cubic PbNbS3 [Pm-3m] / DFT-PBEsol / volume 22 Å³ per atom
orthorhombic MoV2C [Cmcm] / DFT (r2SCAN) / reflectance at 589 nm 57.27 % / refractive index at 589 nm 3.872 / extinction coefficient at 589 nm 3.536 / refractive index at 193 nm 1.683 / extinction coefficient at 193 nm 2.627
monoclinic Ru2Co3Pd2 [C2/m], in the Fe2Co3Pd2 lattice / PBEsol+DMFT / largest lasting moment of a d shell in the paramagnet 0.950 μB / largest instantaneous moment of a d shell 1.677 μB / mass enhancement of the quasiparticles 1.921
monoclinic Sr2CdAuZn4 [Pm] / DFT-PBEsol (remark: doubtful: it relaxed to a cell whose proportions differ from the given one's by over 8%) / density of states within about 0.2 eV of the Fermi level 0.565 states/eV per atom
trigonal MgSnH6 [P312] / hybrid DFT (HSE06) / energy of formation 0.2 eV per atom
rhombohedral Al5Ga2P6As [R3m] / hybrid DFT (HSE06) / computed band gap 2.1 eV
trigonal Ni2PtAl3 [P3m1] / rVV10 / volume 14 Å³ per atom
trigonal Co3CuTi2 [P3m1], under 4.5 GPa / DFT (r2SCAN) / net moment 0.7 μB per atom
orthorhombic YGa [Cmcm] / DFT (r2SCAN) / density of states within about 0.2 eV of the Fermi level 0.739 states/eV per atom / mean Fermi velocity 3.147 10⁵ m/s
tetragonal ZrFe2Pd9 [P4/mmm] / PET-OMat-S (machine-learned potential) / volume 15 Å³ per atom
orthorhombic HfTi4N5 [Immm], uniaxial strain ε = +0.5% along [010] / DFT-PBEsol / density of states within about 0.2 eV of the Fermi level 0.396 states/eV per atom / energy relative to the unstrained cell 0.465 meV/atom / uniaxial stress, positive in tension 2.923 GPa
tetragonal Mn6GaGe [P4/mmm], -2% isotropic strain within the (100) plane / DFT (r2SCAN) / volume 13 Å³ per atom
monoclinic MnRh2WO8 [P2/m] / PBEsol+DMFT / largest lasting moment of a d shell in the paramagnet 3.004 μB / largest instantaneous moment of a d shell 3.173 μB
monoclinic GaAsO4 [P21/c], in the ScAsO4 lattice / DFT (r2SCAN) / hole mass (harmonic mean over directions) 1.593 m_e / shear modulus (Hill average) 102.0 GPa / Young's modulus (Hill average) 246.5 GPa / Poisson's ratio (Hill average) 0.209 / longitudinal speed of sound in a polycrystal 7.070 km/s
Li2SnGeSe4 [I-42m] / DFT-PBEsol (remark: doubtful) / mean electron mass 0.29 electron masses
orthorhombic Mg2MnSe3 [Imm2] / DFT-PBEsol / longest distance from Mn to its first shell of neighbours 2.518 Å
triclinic HgGa2S2Se2 [P1] / SevenNet-l3i5 (machine-learned potential) / bulk modulus 32 GPa
Ge2CdO2I2 [C2/m] / rVV10 / hole mass (harmonic mean over directions) 0.603 m_e
triclinic Pt7Mn4 [P-1] / DFT-PBEsol (remark: not the ground state; doubtful: the average over energy may be far from the value at the Fermi level itself, and can even change the other way) / density of states within about 0.4 eV of the Fermi level 0.893 states/eV per atom
V2MoSi2 [P4/mbm], on the lattice of Ta2MoSi2 / hybrid DFT (HSE06) / elastic constant C33 170.4 GPa / elastic constant C44 83.51 GPa / Poisson's ratio (Hill average) 0.211 / longitudinal speed of sound in a polycrystal 6.558 km/s / transverse speed of sound in a polycrystal 3.971 km/s / elastic Debye temperature 528.5 K
tetragonal scheelite BiVO4 [I41/a], -0.8% biaxial strain in the (001) plane / DSH / computed band gap 4.0 eV
orthorhombic Sr9Cd4Bi9 [Pbam] / DFT (r2SCAN) / lattice constant a 13.36 Å / lattice constant b 23.59 Å / lattice constant c 4.912 Å / density 6.694 g/cm³ / mean distance to the nearest neighbour 3.159 Å / shortest distance from Cd to its first shell of neighbours 2.937 Å [experiment: density = 6.8 g/cm³ (Ca9Mn4Bi9 type, X-ray diffraction)]
hexagonal SrCaNI [P-6m2] / DFT (r2SCAN) / energy of formation -1.4 eV per atom
orthorhombic SrMn2N3 [Cmcm], -2.25% isotropic strain within the (010) plane / DFT (r2SCAN) / longest distance from Mn to its first shell of neighbours 1.917 Å / strain normal to the (010) plane 2.577 %
Zr2V2C3N [R-3m] / PBEsol+DMFT / largest lasting moment of a d shell in the paramagnet 0.334 μB / largest instantaneous moment of a d shell 1.786 μB / mass enhancement of the quasiparticles 1.330
orthorhombic Ag7Cu [Pmmm] / DFT (r2SCAN) / density of states within about 0.2 eV of the Fermi level 0.256 states/eV per atom / energy relative to the P4/mmm structure 13.51 meV/atom
tetragonal Sc2Cd [I4/mmm] / AM05 / density of states within about 0.2 eV of the Fermi level 1.571 states/eV per atom / mean Fermi velocity 2.389 10⁵ m/s
Sc4SiGeO10 [I-4m2] / RS-DDH / computed smallest direct gap 5.466 eV
rhombohedral Sc4AgNi2Zn [R-3m] / DFT (r2SCAN) / lattice constant a 4.609 Å / lattice constant c 22.68 Å / density 5.617 g/cm³ / mean distance to the nearest neighbour 2.775 Å
cubic Fr2AgCl6 [Fm-3m], under 6 GPa / PET-MAD-S 1.6 (machine-learned potential) / volume 25 Å³ per atom
tetragonal Ti3WRu3Co [P4mm] / DFT (LDA) / density of states within about 0.2 eV of the Fermi level 0.734 states/eV per atom / spin polarisation near the Fermi level -7.67 % / largest spin moment on one atom 0.317 μB
cubic Cs2LiRuC6N6 [Fm-3m] / DFT-PBEsol / energy of formation -0.1 eV per atom